DFT results

harmonic transition-state theory on r2SCAN+rVV10//rev-vdW-DF2 gives formation of cyclo[CH(SiH2)CHCHCHCH]* and H* from cyclo[CH(SiH3)CHCHCHCH]* on the Ti5Si3(0001) facet with Si/Ti termination (remark: the same calculation in rev-vdW-DF2 missed its lab check on barriers; run without spin, with rev-vdW-DF2's change with spin added; the program warned about an electronic state; it probably has a faster way to split) a 200 °C forward rate constant, log10(k/s⁻¹) of 9.0, a 300 °C forward rate constant, log10(k/s⁻¹) of 9.7, a 400 °C forward rate constant, log10(k/s⁻¹) of 10.2, a log10 of the reverse rate constant in s⁻¹ at 300 °C, per site at unit coverages of -2.0 and a log10 of the reaction probability per gas-surface collision at 300 °C of 0.0. HSEsol gives a complex of a Sn substitutional on Si and the Cu interstitial in quartz (SiO2) in P3221, #154 (in its lowest form at each charge) (remark: not checked against measurements) an Ω_rel for q = +1 with EF at the valence-band maximum of 21.5 Å^3, a relaxation volume ΔV_rel of the +1 charge state, Fermi energy at the conduction band edge of 38.2 Å^3, a formation energy shift per percent of tensile biaxial (001) strain, q = +1, at EF = EV of -92 meV/%, a strain derivative of the defect formation energy for uniaxial stress along [100] (tensile strain positive), charge state +1, EF at the VBM, minimum over defect orientations of -79 meV/% and a max. dE_f/dε over orientations (uniaxial stress ∥ [100], tensile ε > 0, q = +1, EF = E_VBM) of 3 meV/%. DFT (PBEsol) gives a single indium adatom on a bare RuO2(110) surface (unreacted with the surface) (remark: the same calculation in r2SCAN+rVV10 missed its lab check; the slab's magnetism may be an artefact) a binding energy relative to the free atom (positive = bound) of 3.08 eV. r2SCAN meta-GGA gives the recoil ejection of Co from the surface of clean Co(0001) surface (kick along the outward normal to the Co atom, which has 9 Co-Co bonds to the surface and is outermost, 0.63 nm² cell at 0 K) an average Co–Co bond distance to the substrate before the kick of 2.44 angstrom, a Bader partial charge on the recoil cobalt atom before it is kicked of -0.02 e and an average net atomic charge (Bader) per Co atom bonded to it before the recoil is applied of -0.01 e. rev-vdW-DF2 predicts that the band of the wag of AsH2 bonded to Si (one mode per cell) at the reacting site after the step AsH3(g) → AsH2* + H* (at the two atoms of one dimer (bare Si and bare Si)) on clean Si0.25Ge0.75(001)(2×1) (2.5 nm² cell) (remark: not checked against measurements; the product may have lower forms) has a surface-normal component of the infrared intensity per cell of 4.7 km/mol. r2SCAN+rVV10 predicts that rearranged bare β-Si3N4(0001) after HF adsorption to a coverage of 9.3 nm⁻² (1.50 nm² cell) (remark: a rebuilt layer, which a real surface needn't reach) has a Bader charge state (average net charge) of newly added F attached to 1 Si of -0.88 e and a d(F-Si), mean for added F bonded to 1 Si of 1.593 angstrom. rev-vdW-DF2 predicts that CO-precovered Mo(110) (12.5 CO per nm²) with adsorbed H2O (1.12 nm² cell) has a d_min(O–Mo), adsorbate O to surface Mo of 2.26 angstrom and an oxygen–hydrogen bond length in the adsorbate of 1.00 angstrom. DD-RSH-CAM gives interstitial Fe in rutile MgF2 in P42/mnm (remark: the guest may have taken a host atom's site) a nearest-neighbour Fe–F distance, charge state +2 of 1.87 angstrom, a nearest-neighbour Fe–F distance, charge state -1 of 2.10 angstrom and a nearest-neighbour Fe–F distance, charge state -2 of 2.12 angstrom.